Calculated properties

[r2SCAN+rVV10] Pb9C36ClF17 (P1): formation energy = -1.1 eV per atom
[GGA-PBE] rhombohedral LiHSe (No. 148): formation energy = -0.6 eV per atom
[r2SCAN+U] orthorhombic NaCaMnO4 (No. 74): formation energy = -2.1 eV per atom
[r²SCAN] monoclinic NaBi(SO4)2 (No. 12): formation energy = -1.6 eV per atom
[r²SCAN] Rb2RuO4 (Pnma): formation energy = -1.5 eV per atom
[r2SCAN+D4] trigonal AlOF (No. 156): formation energy = -3.4 eV per atom
[r2SCAN+U+rVV10] monoclinic FeInCl3 (No. 15): formation energy = -1.1 eV per atom
[r2SCAN+rVV10] trigonal Y2C6Sb (No. 164): formation energy = -0.4 eV per atom
[r²SCAN] monoclinic MnInO3 (No. 9): formation energy = -1.9 eV per atom
[r2SCAN+U] trigonal Ba3AgCoFeO8 (No. 156): formation energy = -1.9 eV per atom
[r²SCAN] Co3Ga2Al (P4/mmm): formation energy = -0.3 eV per atom
[r²SCAN] rhombohedral Ba3LaTa3O12 (No. 160): formation energy = -3.3 eV per atom
[GGA-PBE] MgZr2H6 (P-3m1): formation energy = -0.4 eV per atom
[r2SCAN+U+rVV10] RbMn(OH)4 (P-1): formation energy = -1.4 eV per atom
[r²SCAN] hexagonal Hf2VAl3 (No. 194): formation energy = -0.5 eV per atom
[GGA-PBE] CrS (P42/mmc): formation energy = -0.4 eV per atom; vs observed: CrS (phase not stated): formation enthalpy -155.64 kJ/mol (298 K)